Relaxed structures from a DFT study of these cases:
- bis(acetylacetonato)dioxomolybdenum adsorbed on Si(100)-(2×1), with one H on each dimer atom
- the reaction MoO2(acac)2 → MoC10H14O5* + O* (MoO2(acac)2 = bis(acetylacetonato)dioxomolybdenum) on Si(100)-(2×1), with one H on each dimer atom
- the reaction Si-H* + MoO2(acac)2 → Si-(MoO2(acac)2·H)* (MoO2(acac)2 = bis(acetylacetonato)dioxomolybdenum) on Si(100)-(2×1), with one H on each dimer atom
- the reaction MoO2(acac)2 → MoO2(acac)* + acac* (opening one of the surface's Si-Si bonds; MoO2(acac)2 = bis(acetylacetonato)dioxomolybdenum) on Si(100)-(2×1), with one H on each dimer atom
- the reaction Si-H* + MoO2(acac)2 → Si-MoO2(acac)* + Hacac (MoO2(acac)2 = bis(acetylacetonato)dioxomolybdenum) on Si(100)-(2×1), with one H on each dimer atom

They can include metastable forms and reference structures, such as a clean host or a free molecule. Learned potentials proposed many of the starting structures, and made any amorphous part.

A slab (C10H62MoO6Si112), relaxed in r2SCAN+rVV10 with the first 64 atoms held:
191
Lattice="15.3747 0 0 0 15.3747 0 0 0 32.5" pbc="T T F"
H 1.14 0 6.006
H 2.704 0 6.006
H 4.983 0 6.006
H 6.548 0 6.006
H 8.827 0 6.006
H 10.392 0 6.006
H 12.67 0 6.006
H 14.235 0 6.006
H 1.136 3.844 6
H 2.707 3.844 6
H 4.98 3.844 6
H 6.551 3.844 6
H 8.824 3.844 6
H 10.394 3.844 6
H 12.668 3.844 6
H 14.238 3.844 6
H 1.14 7.687 6.006
H 2.704 7.687 6.006
H 4.983 7.687 6.006
H 6.548 7.687 6.006
H 8.827 7.687 6.006
H 10.392 7.687 6.006
H 12.67 7.687 6.006
H 14.235 7.687 6.006
H 1.136 11.531 6
H 2.707 11.531 6
H 4.98 11.531 6
H 6.551 11.531 6
H 8.824 11.531 6
H 10.394 11.531 6
H 12.668 11.531 6
H 14.238 11.531 6
Si 0 0 6.928
Si 3.844 0 6.928
Si 7.687 0 6.928
Si 11.531 0 6.928
Si 0 3.844 6.928
Si 3.844 3.844 6.928
Si 7.687 3.844 6.928
Si 11.531 3.844 6.928
Si 0 7.687 6.928
Si 3.844 7.687 6.928
Si 7.687 7.687 6.928
Si 11.531 7.687 6.928
Si 0 11.531 6.928
Si 3.844 11.531 6.928
Si 7.687 11.531 6.928
Si 11.531 11.531 6.928
Si 0 1.922 8.287
Si 3.844 1.922 8.287
Si 7.687 1.922 8.287
Si 11.531 1.922 8.287
Si 0 5.766 8.287
Si 3.844 5.766 8.287
Si 7.687 5.766 8.287
Si 11.531 5.766 8.287
Si 0 9.609 8.287
Si 3.844 9.609 8.287
Si 7.687 9.609 8.287
Si 11.531 9.609 8.287
Si 0 13.453 8.287
Si 3.844 13.453 8.287
Si 7.687 13.453 8.287
Si 11.531 13.453 8.287
Si 1.922 1.956 9.643
Si 5.766 1.958 9.648
Si 9.608 1.957 9.647
Si 13.453 1.956 9.642
Si 1.922 5.733 9.643
Si 5.766 5.732 9.647
Si 9.608 5.733 9.647
Si 13.453 5.734 9.642
Si 1.921 9.642 9.642
Si 5.767 9.638 9.646
Si 9.608 9.639 9.645
Si 13.454 9.642 9.641
Si 1.921 13.42 9.642
Si 5.766 13.422 9.645
Si 9.608 13.422 9.645
Si 13.454 13.418 9.64
Si 1.922 0 10.915
Si 5.769 0.002 10.921
Si 9.602 0.002 10.92
Si 1.923 7.688 10.916
Si 5.773 7.685 10.925
Si 9.603 7.686 10.923
Si 13.454 7.689 10.914
Si 13.452 15.373 10.91
Si 1.925 3.844 11.085
Si 5.774 3.846 11.094
Si 9.599 3.845 11.092
Si 13.451 3.845 11.082
Si 1.921 11.531 11.081
Si 5.767 11.531 11.083
Si 9.608 11.531 11.082
Si 13.454 11.53 11.08
Si 3.842 0 12.23
Si 7.685 0.014 12.248
Si 11.532 -0.002 12.223
Si 0.001 7.687 12.23
Si 3.844 7.689 12.23
Si 11.533 7.691 12.226
Si 15.372 15.372 12.227
Si 7.689 7.671 12.255
Si 0 3.846 12.481
Si 3.846 3.846 12.488
Si 11.529 3.848 12.481
Si 7.687 3.85 12.514
Si -0.001 11.528 12.482
Si 3.842 11.529 12.479
Si 7.688 11.529 12.485
Si 11.534 11.529 12.478
Si 3.846 1.812 13.725
Si 11.529 1.813 13.711
Si 15.369 1.813 13.716
Si -0.001 5.875 13.725
Si 3.852 5.879 13.726
Si 11.528 5.881 13.717
Si 0 9.499 13.724
Si 3.846 9.503 13.721
Si 7.69 9.502 13.726
Si 11.531 9.503 13.72
Si 3.843 13.557 13.718
Si 7.687 13.56 13.723
Si 11.533 13.559 13.714
Si 15.372 13.559 13.72
Si 7.681 1.822 13.757
Si 7.692 5.869 13.777
Si 1.916 1.196 14.927
Si 9.616 1.2 14.937
Si 13.448 1.202 14.933
Si 1.925 6.487 14.936
Si 13.449 6.484 14.938
Si 1.924 8.895 14.94
Si 5.765 8.903 14.944
Si 9.615 8.9 14.945
Si 13.451 8.892 14.941
Si 1.921 14.164 14.936
Si 5.762 14.166 14.939
Si 9.615 14.169 14.933
Si 13.45 14.169 14.938
Si 5.756 1.198 14.96
Si 5.758 6.499 14.965
Si 9.628 6.495 14.963
O 7.794 3.842 16.233
H 1.89 1.718 16.328
H 9.682 1.714 16.33
H 13.451 1.735 16.331
H 13.448 5.947 16.334
H 1.917 5.958 16.335
H 1.922 9.426 16.337
H 5.756 9.45 16.334
H 9.624 9.449 16.334
H 13.453 9.426 16.336
H 1.919 13.638 16.334
H 5.754 13.62 16.332
H 9.629 13.63 16.329
H 13.449 13.639 16.335
H 5.704 1.701 16.36
H 5.69 6.001 16.365
H 9.714 5.996 16.36
H 3.431 2.698 17.685
Mo 7.737 4.054 17.924
H 3.235 4.425 17.899
H 7.787 14.599 17.921
O 5.749 3.872 18.021
O 7.603 1.88 18.242
H 12.195 3.218 18.165
O 7.866 5.723 18.169
C 3.486 3.501 18.424
O 9.642 3.653 18.379
C 8.412 1.064 18.758
C 10.286 2.645 18.869
C 4.884 3.588 18.935
C 7.931 15.03 18.916
C 9.729 1.407 19.129
C 11.733 2.918 19.109
H 2.765 3.317 19.217
H 6.953 15.033 19.401
H 10.367 0.639 19.541
H 12.253 2.05 19.506
H 8.627 14.406 19.472
H 11.833 3.761 19.794
O 7.502 3.788 20.1
C 5.189 3.378 20.267
C 6.49 3.509 20.794
H 4.379 3.141 20.941
C 6.714 3.345 22.268
H 7.594 2.723 22.433
H 6.93 4.327 22.697
H 5.851 2.92 22.776

A slab (C10H62MoO6Si112), relaxed in r2SCAN+rVV10 with the first 64 atoms held:
191
Lattice="15.3747 0 0 0 15.3747 0 0 0 32.5" pbc="T T F"
H 1.14 0 6.006
H 2.704 0 6.006
H 4.983 0 6.006
H 6.548 0 6.006
H 8.827 0 6.006
H 10.392 0 6.006
H 12.67 0 6.006
H 14.235 0 6.006
H 1.136 3.844 6
H 2.707 3.844 6
H 4.98 3.844 6
H 6.551 3.844 6
H 8.824 3.844 6
H 10.394 3.844 6
H 12.668 3.844 6
H 14.238 3.844 6
H 1.14 7.687 6.006
H 2.704 7.687 6.006
H 4.983 7.687 6.006
H 6.548 7.687 6.006
H 8.827 7.687 6.006
H 10.392 7.687 6.006
H 12.67 7.687 6.006
H 14.235 7.687 6.006
H 1.136 11.531 6
H 2.707 11.531 6
H 4.98 11.531 6
H 6.551 11.531 6
H 8.824 11.531 6
H 10.394 11.531 6
H 12.668 11.531 6
H 14.238 11.531 6
Si 0 0 6.928
Si 3.844 0 6.928
Si 7.687 0 6.928
Si 11.531 0 6.928
Si 0 3.844 6.928
Si 3.844 3.844 6.928
Si 7.687 3.844 6.928
Si 11.531 3.844 6.928
Si 0 7.687 6.928
Si 3.844 7.687 6.928
Si 7.687 7.687 6.928
Si 11.531 7.687 6.928
Si 0 11.531 6.928
Si 3.844 11.531 6.928
Si 7.687 11.531 6.928
Si 11.531 11.531 6.928
Si 0 1.922 8.287
Si 3.844 1.922 8.287
Si 7.687 1.922 8.287
Si 11.531 1.922 8.287
Si 0 5.766 8.287
Si 3.844 5.766 8.287
Si 7.687 5.766 8.287
Si 11.531 5.766 8.287
Si 0 9.609 8.287
Si 3.844 9.609 8.287
Si 7.687 9.609 8.287
Si 11.531 9.609 8.287
Si 0 13.453 8.287
Si 3.844 13.453 8.287
Si 7.687 13.453 8.287
Si 11.531 13.453 8.287
Si 1.922 1.955 9.643
Si 5.767 1.956 9.645
Si 9.606 1.95 9.649
Si 13.453 1.955 9.642
Si 1.921 5.734 9.643
Si 5.767 5.734 9.646
Si 9.609 5.733 9.644
Si 13.454 5.733 9.643
Si 1.92 9.638 9.64
Si 5.767 9.642 9.645
Si 9.61 9.64 9.643
Si 13.453 9.643 9.645
Si 1.922 13.422 9.644
Si 5.768 13.421 9.646
Si 9.606 13.426 9.649
Si 13.454 13.418 9.642
Si 1.924 0.002 10.92
Si 5.773 0.002 10.92
Si 9.592 0.002 10.939
Si 13.451 -0.001 10.912
Si 1.923 7.687 10.919
Si 5.768 7.689 10.921
Si 9.61 7.687 10.919
Si 13.455 7.687 10.917
Si 1.919 3.847 11.081
Si 5.768 3.844 11.087
Si 9.611 3.845 11.084
Si 13.454 3.844 11.083
Si 1.914 11.525 11.075
Si 5.77 11.531 11.087
Si 9.614 11.529 11.081
Si 13.451 11.531 11.087
Si 3.854 0.004 12.229
Si 15.372 0.002 12.23
Si 0.001 7.688 12.234
Si 3.845 7.687 12.236
Si 7.69 7.689 12.239
Si 11.534 7.685 12.232
Si 11.531 15.372 12.228
Si 7.667 0.009 12.275
Si 0 3.843 12.486
Si 3.84 3.847 12.479
Si 7.692 3.843 12.488
Si 11.534 3.84 12.483
Si -0.001 11.532 12.486
Si 3.834 11.52 12.469
Si 7.698 11.528 12.484
Si 11.53 11.535 12.49
Si 3.834 1.815 13.713
Si 11.529 1.807 13.716
Si 15.373 1.813 13.725
Si 0.001 5.874 13.727
Si 3.846 5.874 13.729
Si 7.688 5.874 13.728
Si 11.534 5.87 13.723
Si 0.001 9.501 13.727
Si 3.845 9.502 13.729
Si 7.693 9.502 13.735
Si 11.535 9.499 13.723
Si 7.706 13.548 13.741
Si 3.813 13.553 13.692
Si 11.524 13.568 13.729
Si 15.369 13.565 13.723
Si 7.7 1.831 13.764
Si 1.919 1.207 14.944
Si 13.449 1.206 14.939
Si 1.923 6.483 14.947
Si 9.613 6.473 14.945
Si 13.453 6.482 14.945
Si 1.923 8.893 14.948
Si 9.62 8.879 14.944
Si 13.454 8.89 14.945
Si 1.913 14.178 14.939
Si 13.449 14.173 14.943
Si 9.631 1.22 14.978
Si 5.768 6.484 14.95
Si 5.767 8.895 14.951
Si 5.738 13.814 15.001
Si 9.62 14.184 14.975
Si 5.749 1.541 15.054
O 5.738 15.349 15.732
H 5.675 12.806 16.082
H 5.674 2.522 16.156
H 1.924 1.743 16.337
H 13.447 1.743 16.333
H 1.922 5.949 16.342
H 5.766 5.949 16.344
H 9.614 5.942 16.34
H 13.454 5.947 16.34
H 1.924 9.429 16.343
H 5.762 9.436 16.344
H 9.639 9.399 16.343
H 13.452 9.426 16.34
H 1.915 13.644 16.331
H 13.454 13.638 16.337
H 9.705 1.78 16.352
H 9.648 13.637 16.36
H 8.206 11.26 16.992
O 7.429 1.183 17.561
O 7.247 13.644 17.943
Mo 6.306 0.01 18.019
H 2.547 12.381 18.001
C 8.035 11.429 18.061
C 6.942 12.434 18.233
O 4.597 14.14 18.235
O 4.767 1.407 18.289
H 7.78 10.473 18.515
H 8.97 11.802 18.481
H 3.158 3.321 18.621
C 5.64 12.044 18.591
C 4.539 12.89 18.56
H 5.481 11.006 18.848
C 3.175 12.371 18.896
H 2.172 1.912 18.974
C 3.002 2.52 19.345
H 3.205 11.358 19.292
C 4.228 1.66 19.409
H 2.7 13.036 19.621
O 6.533 15.198 20.041
H 2.728 2.934 20.312
C 4.69 1.218 20.663
C 5.788 0.401 20.916
H 4.148 1.575 21.528
C 6.185 0.106 22.33
H 7.192 0.49 22.503
H 6.232 14.399 22.467
H 5.503 0.542 23.055

A slab (C10H62MoO6Si112), relaxed in r2SCAN+rVV10 with the first 64 atoms held:
191
Lattice="15.3747 0 0 0 15.3747 0 0 0 32.5" pbc="T T F"
H 1.14 0 6.006
H 2.704 0 6.006
H 4.983 0 6.006
H 6.548 0 6.006
H 8.827 0 6.006
H 10.392 0 6.006
H 12.67 0 6.006
H 14.235 0 6.006
H 1.136 3.844 6
H 2.707 3.844 6
H 4.98 3.844 6
H 6.551 3.844 6
H 8.824 3.844 6
H 10.394 3.844 6
H 12.668 3.844 6
H 14.238 3.844 6
H 1.14 7.687 6.006
H 2.704 7.687 6.006
H 4.983 7.687 6.006
H 6.548 7.687 6.006
H 8.827 7.687 6.006
H 10.392 7.687 6.006
H 12.67 7.687 6.006
H 14.235 7.687 6.006
H 1.136 11.531 6
H 2.707 11.531 6
H 4.98 11.531 6
H 6.551 11.531 6
H 8.824 11.531 6
H 10.394 11.531 6
H 12.668 11.531 6
H 14.238 11.531 6
Si 0 0 6.928
Si 3.844 0 6.928
Si 7.687 0 6.928
Si 11.531 0 6.928
Si 0 3.844 6.928
Si 3.844 3.844 6.928
Si 7.687 3.844 6.928
Si 11.531 3.844 6.928
Si 0 7.687 6.928
Si 3.844 7.687 6.928
Si 7.687 7.687 6.928
Si 11.531 7.687 6.928
Si 0 11.531 6.928
Si 3.844 11.531 6.928
Si 7.687 11.531 6.928
Si 11.531 11.531 6.928
Si 0 1.922 8.287
Si 3.844 1.922 8.287
Si 7.687 1.922 8.287
Si 11.531 1.922 8.287
Si 0 5.766 8.287
Si 3.844 5.766 8.287
Si 7.687 5.766 8.287
Si 11.531 5.766 8.287
Si 0 9.609 8.287
Si 3.844 9.609 8.287
Si 7.687 9.609 8.287
Si 11.531 9.609 8.287
Si 0 13.453 8.287
Si 3.844 13.453 8.287
Si 7.687 13.453 8.287
Si 11.531 13.453 8.287
Si 1.922 1.953 9.644
Si 5.765 1.954 9.644
Si 9.609 1.954 9.645
Si 13.454 1.956 9.642
Si 1.922 5.731 9.642
Si 5.766 5.734 9.645
Si 9.609 5.734 9.645
Si 13.453 5.733 9.643
Si 1.922 9.643 9.643
Si 5.766 9.643 9.645
Si 9.609 9.643 9.645
Si 13.453 9.642 9.643
Si 1.922 13.421 9.643
Si 5.766 13.419 9.645
Si 9.609 13.42 9.645
Si 13.453 13.42 9.643
Si 1.923 0 10.92
Si 5.766 0 10.918
Si 9.605 0 10.919
Si 13.455 0.001 10.914
Si 1.922 7.686 10.913
Si 5.768 7.688 10.918
Si 9.606 7.689 10.921
Si 13.451 7.687 10.917
Si 1.922 3.842 11.085
Si 5.765 3.843 11.084
Si 9.608 3.844 11.085
Si 13.454 3.844 11.083
Si 1.925 11.533 11.085
Si 5.769 11.531 11.089
Si 9.604 11.531 11.088
Si 13.452 11.53 11.084
Si 0 -0.001 12.234
Si 11.534 0.002 12.226
Si 0.002 7.685 12.228
Si 3.843 7.688 12.228
Si 7.686 7.697 12.241
Si 11.53 7.689 12.234
Si 3.845 15.372 12.236
Si 7.684 15.366 12.238
Si 0 3.842 12.487
Si 3.844 3.84 12.486
Si 7.685 3.842 12.486
Si 11.533 3.845 12.483
Si 0.001 11.534 12.482
Si 3.845 11.534 12.488
Si 7.687 11.532 12.498
Si 11.53 11.53 12.483
Si 0.001 1.812 13.729
Si 3.847 1.811 13.728
Si 7.681 1.811 13.724
Si 11.532 1.815 13.72
Si 0.001 5.875 13.725
Si 3.843 5.874 13.72
Si 7.686 5.874 13.722
Si 11.531 5.874 13.724
Si 0.006 9.501 13.716
Si 3.846 9.499 13.72
Si 7.686 9.506 13.744
Si 11.525 9.502 13.729
Si 0.002 13.561 13.728
Si 3.852 13.563 13.733
Si 7.678 13.558 13.74
Si 11.531 13.563 13.715
Si 1.924 1.202 14.946
Si 9.609 1.204 14.932
Si 13.451 1.202 14.943
Si 1.924 6.485 14.942
Si 5.762 6.487 14.937
Si 9.608 6.482 14.94
Si 13.453 6.487 14.942
Si 1.925 8.893 14.94
Si 13.458 8.896 14.93
Si 1.926 14.168 14.946
Si 9.61 14.173 14.925
Si 13.449 14.169 14.94
Si 5.765 1.198 14.951
Si 5.761 8.897 14.951
Si 9.606 8.889 14.954
Si 5.766 14.163 14.971
H 1.921 1.738 16.34
H 5.766 1.75 16.339
H 9.615 1.737 16.33
H 13.446 1.733 16.341
H 5.755 5.934 16.326
H 9.61 5.943 16.335
H 1.925 5.952 16.338
H 13.453 5.96 16.341
H 1.921 9.428 16.335
H 5.735 9.425 16.343
H 13.48 9.438 16.322
H 1.919 13.635 16.342
H 9.637 13.648 16.313
H 13.444 13.634 16.338
H 9.613 9.392 16.355
H 5.749 13.639 16.366
O 7.88 11.646 16.703
H 11.521 8.931 17.981
H 10.557 15.181 18.02
H 6.924 7.327 18.235
Mo 7.734 11.739 18.398
H 5.304 7.889 18.59
O 6.88 9.937 18.588
O 9.522 10.466 18.651
C 10.743 10.765 18.713
C 11.222 12.093 18.723
O 6.393 12.73 18.68
O 9.102 13.157 18.743
C 11.706 9.621 18.806
H 12.745 9.942 18.788
H 12.289 12.257 18.754
C 10.396 13.199 18.756
C 10.954 14.582 18.842
H 12.041 14.585 18.806
C 6.289 7.722 19.032
C 6.854 9.022 19.498
H 11.509 9.073 19.73
H 6.216 6.992 19.834
H 10.614 15.049 19.768
O 7.949 11.447 20.577
C 7.294 9.196 20.796
C 7.793 10.421 21.287
H 7.208 8.362 21.477
C 8.16 10.548 22.736
H 9.217 10.807 22.812
H 7.598 11.377 23.171
H 7.966 9.638 23.299

A slab (C10H62MoO6Si112), relaxed in r2SCAN+rVV10 with the first 64 atoms held:
191
Lattice="15.3747 0 0 0 15.3747 0 0 0 32.5" pbc="T T F"
H 1.14 0 6.006
H 2.704 0 6.006
H 4.983 0 6.006
H 6.548 0 6.006
H 8.827 0 6.006
H 10.392 0 6.006
H 12.67 0 6.006
H 14.235 0 6.006
H 1.136 3.844 6
H 2.707 3.844 6
H 4.98 3.844 6
H 6.551 3.844 6
H 8.824 3.844 6
H 10.394 3.844 6
H 12.668 3.844 6
H 14.238 3.844 6
H 1.14 7.687 6.006
H 2.704 7.687 6.006
H 4.983 7.687 6.006
H 6.548 7.687 6.006
H 8.827 7.687 6.006
H 10.392 7.687 6.006
H 12.67 7.687 6.006
H 14.235 7.687 6.006
H 1.136 11.531 6
H 2.707 11.531 6
H 4.98 11.531 6
H 6.551 11.531 6
H 8.824 11.531 6
H 10.394 11.531 6
H 12.668 11.531 6
H 14.238 11.531 6
Si 0 0 6.928
Si 3.844 0 6.928
Si 7.687 0 6.928
Si 11.531 0 6.928
Si 0 3.844 6.928
Si 3.844 3.844 6.928
Si 7.687 3.844 6.928
Si 11.531 3.844 6.928
Si 0 7.687 6.928
Si 3.844 7.687 6.928
Si 7.687 7.687 6.928
Si 11.531 7.687 6.928
Si 0 11.531 6.928
Si 3.844 11.531 6.928
Si 7.687 11.531 6.928
Si 11.531 11.531 6.928
Si 0 1.922 8.287
Si 3.844 1.922 8.287
Si 7.687 1.922 8.287
Si 11.531 1.922 8.287
Si 0 5.766 8.287
Si 3.844 5.766 8.287
Si 7.687 5.766 8.287
Si 11.531 5.766 8.287
Si 0 9.609 8.287
Si 3.844 9.609 8.287
Si 7.687 9.609 8.287
Si 11.531 9.609 8.287
Si 0 13.453 8.287
Si 3.844 13.453 8.287
Si 7.687 13.453 8.287
Si 11.531 13.453 8.287
Si 1.916 1.942 9.649
Si 5.769 1.965 9.63
Si 9.605 1.969 9.623
Si 1.92 5.737 9.644
Si 9.609 5.74 9.636
Si 13.453 5.728 9.643
Si 5.768 5.751 9.635
Si 9.606 9.639 9.636
Si 5.763 9.652 9.647
Si 5.764 13.422 9.646
Si 9.608 13.416 9.638
Si 13.464 1.925 9.661
Si 1.918 9.647 9.656
Si 13.456 9.639 9.652
Si 1.919 13.412 9.656
Si 13.459 13.414 9.657
Si 5.776 0.015 10.899
Si 9.608 0.016 10.877
Si 1.914 7.689 10.925
Si 5.76 7.699 10.92
Si 9.611 7.689 10.914
Si 13.457 7.68 10.921
Si 1.919 15.363 10.938
Si 13.504 15.345 10.971
Si 1.915 3.84 11.072
Si 13.453 3.832 11.075
Si 5.781 3.86 11.054
Si 9.612 3.851 11.063
Si 1.897 11.532 11.121
Si 5.745 11.537 11.099
Si 9.598 11.521 11.075
Si 13.463 11.527 11.108
Si 3.862 0.031 12.211
Si 7.7 0.016 12.208
Si 11.518 0.022 12.188
Si 3.839 7.707 12.24
Si 7.688 7.692 12.225
Si 11.53 7.686 12.231
Si 15.371 7.679 12.248
Si 3.861 3.874 12.431
Si 0.058 15.3 12.354
Si 11.524 3.847 12.463
Si 15.368 3.82 12.479
Si 7.697 3.856 12.459
Si 3.822 11.533 12.521
Si 7.677 11.531 12.484
Si 11.515 11.507 12.472
Si 15.364 11.504 12.569
Si 11.422 13.571 13.632
Si 7.706 1.833 13.696
Si 11.524 1.824 13.696
Si 3.879 1.874 13.672
Si 15.366 5.843 13.712
Si 3.844 5.869 13.698
Si 7.692 5.872 13.708
Si 11.523 5.863 13.711
Si 7.686 9.497 13.726
Si 11.534 9.486 13.738
Si 3.866 13.609 13.703
Si 7.68 13.579 13.696
Si 0.006 1.807 13.754
Si 3.824 9.496 13.772
Si 15.362 9.461 13.785
Si 15.224 13.487 13.913
Si 9.612 1.215 14.927
Si 13.421 1.21 14.939
Si 5.783 1.254 14.907
Si 1.921 6.427 14.925
Si 13.442 6.442 14.935
Si 5.765 6.453 14.921
Si 9.607 6.475 14.936
Si 5.771 8.853 14.938
Si 9.605 8.883 14.944
Si 5.787 14.229 14.899
Si 9.573 14.186 14.921
Si 13.245 14.192 14.908
Si 1.985 1.397 14.962
Si 1.91 8.825 14.98
Si 13.435 8.844 14.978
O 0.876 13.608 15.276
Si 2.337 14.439 15.28
O 15.251 11.23 16.012
H 13.388 1.732 16.34
H 5.777 1.783 16.305
H 9.613 1.753 16.321
H 2.023 2.097 16.284
H 1.937 5.868 16.311
H 5.765 5.918 16.316
H 9.601 5.932 16.328
H 13.432 5.881 16.32
H 9.6 9.411 16.341
H 9.616 13.629 16.307
H 13.105 13.645 16.274
H 5.799 13.731 16.304
H 1.919 9.253 16.404
H 5.816 9.321 16.352
H 13.385 9.319 16.388
H 2.988 14.31 16.601
H 4.914 11.467 16.709
O 2.447 11.774 16.967
Mo 0.436 12.222 17.267
C 4.633 11.489 17.761
C 3.161 11.281 17.901
H 4.864 12.492 18.133
O 14.217 13.087 18.069
H 11.997 14.649 18.199
H 5.217 10.767 18.327
O 1.397 13.776 18.276
H 2.49 0.828 18.485
C 13.972 14.113 18.796
O 0.335 11.063 18.933
C 0.947 14.806 18.921
C 2.673 10.568 19.011
C 12.53 14.361 19.111
C 14.98 14.992 19.217
C 1.989 0.409 19.362
C 1.349 10.424 19.411
H 12.064 13.447 19.479
H 3.415 10.069 19.619
H 14.693 0.484 19.796
H 12.412 15.154 19.847
H 2.753 15.263 19.944
H 1.57 1.221 19.955
H 0.384 8.686 20.136
C 1.002 9.496 20.532
H 1.882 9.072 21.008
H 0.394 10.027 21.266

A slab (C10H62MoO6Si112), relaxed in r2SCAN+rVV10 with the first 64 atoms held:
191
Lattice="15.3747 0 0 0 15.3747 0 0 0 32.5" pbc="T T F"
H 1.14 0 6.006
H 2.704 0 6.006
H 4.983 0 6.006
H 6.548 0 6.006
H 8.827 0 6.006
H 10.392 0 6.006
H 12.67 0 6.006
H 14.235 0 6.006
H 1.136 3.844 6
H 2.707 3.844 6
H 4.98 3.844 6
H 6.551 3.844 6
H 8.824 3.844 6
H 10.394 3.844 6
H 12.668 3.844 6
H 14.238 3.844 6
H 1.14 7.687 6.006
H 2.704 7.687 6.006
H 4.983 7.687 6.006
H 6.548 7.687 6.006
H 8.827 7.687 6.006
H 10.392 7.687 6.006
H 12.67 7.687 6.006
H 14.235 7.687 6.006
H 1.136 11.531 6
H 2.707 11.531 6
H 4.98 11.531 6
H 6.551 11.531 6
H 8.824 11.531 6
H 10.394 11.531 6
H 12.668 11.531 6
H 14.238 11.531 6
Si 0 0 6.928
Si 3.844 0 6.928
Si 7.687 0 6.928
Si 11.531 0 6.928
Si 0 3.844 6.928
Si 3.844 3.844 6.928
Si 7.687 3.844 6.928
Si 11.531 3.844 6.928
Si 0 7.687 6.928
Si 3.844 7.687 6.928
Si 7.687 7.687 6.928
Si 11.531 7.687 6.928
Si 0 11.531 6.928
Si 3.844 11.531 6.928
Si 7.687 11.531 6.928
Si 11.531 11.531 6.928
Si 0 1.922 8.287
Si 3.844 1.922 8.287
Si 7.687 1.922 8.287
Si 11.531 1.922 8.287
Si 0 5.766 8.287
Si 3.844 5.766 8.287
Si 7.687 5.766 8.287
Si 11.531 5.766 8.287
Si 0 9.609 8.287
Si 3.844 9.609 8.287
Si 7.687 9.609 8.287
Si 11.531 9.609 8.287
Si 0 13.453 8.287
Si 3.844 13.453 8.287
Si 7.687 13.453 8.287
Si 11.531 13.453 8.287
Si 1.92 1.957 9.645
Si 5.766 1.953 9.642
Si 9.609 1.954 9.642
Si 13.454 1.957 9.646
Si 1.92 5.736 9.646
Si 5.767 5.732 9.641
Si 9.608 5.732 9.641
Si 13.455 5.736 9.647
Si 1.92 9.64 9.646
Si 5.766 9.645 9.641
Si 9.608 9.643 9.641
Si 13.454 9.64 9.647
Si 1.92 13.418 9.646
Si 5.766 13.42 9.643
Si 9.608 13.419 9.642
Si 13.454 13.417 9.647
Si 1.92 0.001 10.918
Si 5.765 -0.001 10.916
Si 9.608 -0.001 10.915
Si 13.454 0 10.918
Si 1.914 7.688 10.926
Si 5.767 7.689 10.908
Si 9.61 7.688 10.912
Si 13.46 7.688 10.927
Si 1.917 3.846 11.088
Si 5.765 3.842 11.079
Si 9.609 3.842 11.08
Si 13.457 3.846 11.088
Si 1.919 11.528 11.089
Si 5.766 11.533 11.083
Si 9.609 11.531 11.083
Si 13.456 11.528 11.09
Si 0 0.001 12.238
Si 7.687 -0.001 12.232
Si 3.848 7.69 12.22
Si 7.687 7.691 12.225
Si 11.529 7.687 12.226
Si 3.843 15.373 12.231
Si 11.53 15.371 12.23
Si 0 7.692 12.262
Si 3.845 3.846 12.478
Si 7.687 3.842 12.479
Si 11.53 3.846 12.48
Si -0.001 3.859 12.501
Si 0.001 11.517 12.502
Si 3.846 11.529 12.482
Si 7.688 11.529 12.485
Si 11.529 11.526 12.484
Si -0.001 1.819 13.731
Si 3.845 1.816 13.719
Si 7.687 1.814 13.723
Si 11.527 1.814 13.717
Si 3.84 5.877 13.708
Si 7.685 5.874 13.712
Si 11.539 5.875 13.717
Si 3.84 9.498 13.714
Si 7.687 9.498 13.726
Si 11.539 9.496 13.721
Si 0.001 13.558 13.727
Si 3.843 13.56 13.724
Si 7.687 13.561 13.725
Si 11.53 13.557 13.722
Si 15.372 5.882 13.765
Si 0.001 9.497 13.772
Si 1.926 1.202 14.94
Si 5.764 1.204 14.94
Si 9.61 1.203 14.94
Si 13.445 1.196 14.936
Si 5.762 6.482 14.925
Si 9.609 6.479 14.922
Si 5.76 8.89 14.934
Si 9.614 8.887 14.935
Si 1.923 14.168 14.946
Si 5.764 14.17 14.943
Si 9.61 14.17 14.943
Si 13.451 14.164 14.943
Si 1.943 6.49 14.957
Si 13.435 6.484 14.976
Si 1.944 8.899 14.975
Si 13.437 8.894 14.98
H 1.944 1.738 16.336
H 5.762 1.74 16.335
H 9.612 1.739 16.335
H 13.42 1.722 16.335
H 2.02 5.894 16.319
H 5.767 5.939 16.319
H 9.589 5.932 16.314
H 13.371 5.895 16.342
H 5.759 9.415 16.334
H 9.611 9.413 16.335
H 2.032 9.482 16.342
H 13.36 9.477 16.347
H 1.925 13.64 16.343
H 5.765 13.639 16.339
H 9.609 13.638 16.339
H 13.448 13.638 16.34
O 0.051 7.755 16.925
H 15.121 3.035 17.371
H 11.096 6.485 18.057
C 15.361 3.154 18.432
H 4.416 6.609 18.399
O 15.116 5.489 18.478
C 0.54 4.53 18.635
Mo 0.03 7.677 18.633
H 10.892 8.123 18.644
H 0.683 2.37 18.722
O 13.402 7.612 18.704
C 1.908 4.699 18.944
O 1.906 7.07 18.939
H 14.424 3.053 18.98
H 2.526 3.819 19.045
C 2.517 5.934 19.039
C 11.14 7.107 18.956
C 3.989 6.065 19.246
O 0.285 9.26 19.161
H 4.478 5.098 19.335
C 12.532 7.072 19.488
H 10.411 6.748 19.679
H 4.179 6.664 20.138
C 12.831 6.506 20.714
O 15.137 6.985 20.685
H 12.022 6.086 21.291
C 14.124 6.517 21.273
H 15.109 5.189 22.602
C 14.349 5.972 22.65
H 13.442 5.574 23.097
H 14.752 6.765 23.283
